hydroxylated monoclinic ZrO2(-111), with 4.5 bridging OH per nm², reaction O-H* + HfCp2Me2 → O-Hf(C5H5)2Me* + CH4 (HfCp2Me2 = bis(cyclopentadienyl)dimethylhafnium), 1.33 nm² cell, gas at 10 Pa
functional: transition-state theory on optB88-vdW//r2SCAN+rVV10
remark: r2SCAN+rVV10 missed its lab check on sticking probabilities; includes a rearrangement of the surface
Arrhenius activation energy of the reaction from the adsorbed state at 250 °C: 0.36 eV
log10(k/s⁻¹) from the adsorbed state at 250 °C: 8.5

amorphous Al2O3 surface with an OH density of 7.2 nm⁻², reaction Si3H8 → SiH(SiH3)2* + H*, supercell area 1.11 nm², p_gas = 10 Pa
functional: transition-state theory on optB88-vdW//r2SCAN+rVV10
remark: r2SCAN+rVV10 missed its lab check on sticking probabilities; a higher saddle may lie on the way; includes a surface proton's move; one patch of a glass that a learned potential made; the slab has a lower form; with estimated vibrations
log10(k/s⁻¹) from the adsorbed state at 250 °C: -3.5

alpha-AlF3 (01-12) slab with one surplus AlF3 formula unit on the surface, reaction Al* + 3 F* + Ga(NMe2)3(g) → AlF2(NMe2)(g) + GaF(NMe2)2(g) at the added Al atom (originally bonded to 5 F), A = 1.92 nm² per surface cell
functional: rev-vdW-DF2//r2SCAN+rVV10
remark: r2SCAN+rVV10 missed its lab check on which materials etch
overall reaction energy per atom removed: 3.00 eV

magnesium aluminium oxide spinel (space group Fd-3m), B(i) center
functional: DD-RSH-CAM
remark: a lower state may be missing; the host's gap may be too wide; this method missed its lab check
(−2/−1) defect level above the top of the valence band: 8.37 eV
(−2/−1) defect level below the bottom of the conduction band: 0.87 eV
(−3/−2) defect level above the top of the valence band: 8.65 eV
(−3/−2) defect level below the bottom of the conduction band: 0.59 eV

bare Ru(0001) surface, reaction Ta(NMe2)5 → Ta(NMe2)4* + NMe2* (Ta(NMe2)5 = pentakis(dimethylamido)tantalum) at a full inhibitor layer of bis(dimethylamino)dimethylsilane (bound by SiMe2(NMe2)2 → SiC6H17N2* + ½ H2; 1.9 per nm²), slab cell with a surface area of 1.57 nm²
functional: optB88-vdW//r2SCAN+rVV10
remark: not checked against measurements; a product has no bond to the surface, and might desorb; the inhibitors move aside, over an unknown barrier
energy of the adsorbed products relative to the separated reactants: 0.69 eV

gas-phase reaction Rh(Me-amd)(C2H4)2 + H2 → RhH(C2H4)2 + HMe-amd, Me-amd: N,N'-dimethylacetamidinato
functional: transition-state theory on ωB97M-V//PBE0-D3(BJ)
remark: not checked against measurements; the saddle lies below the separated products; oxidative addition wasn't searched
log10 k_eff (s⁻¹) per molecule at 100 Pa co-reactant pressure and 200 °C: -5.2
log10 k_eff (s⁻¹) per molecule at 100 Pa co-reactant pressure and 300 °C: -3.8
log10 k_eff (s⁻¹) per molecule at 100 Pa co-reactant pressure and 400 °C: -2.8

amorphous SiO2 with 4.1 OH per nm², reaction O-H* + AlMe2(OiPr) → O-AlMe(OiPr)* + CH4 (AlMe2(OiPr) = isopropoxodimethylaluminium) at a full inhibitor layer of (dimethylamino)trimethylsilane (bound by SiMe3(NMe2) + H* → SiC3H9* + C2H7N; 2.8 per nm²), 1.45 nm² cell, gas at 10 Pa
functional: transition-state theory on rev-vdW-DF2//r2SCAN+rVV10
remark: not checked against measurements; one patch of a glass that a learned potential made; the slab has a lower form; with estimated vibrations
log10(k/s⁻¹) from the adsorbed state at 250 °C: 0.5

pristine Co(0001), surface Co atom (bonded to 9 Co, and to C of the adsorbate; level with the adsorbate-free surface's top heavy atom) beside reacted thiophene (rearranged), surface coverage 1.19 nm⁻²
functional: RPBE ΔSCF on r2SCAN+rVV10 geometries
remark: its lab check passed, but had no case like this; its calibration, in a metal, may not carry over; other products may be lower; about the mean of a spin-split line
binding energy Eb of the cobalt 2p3/2 level with respect to the Fermi energy after calibration to one experimental line: 778.26 eV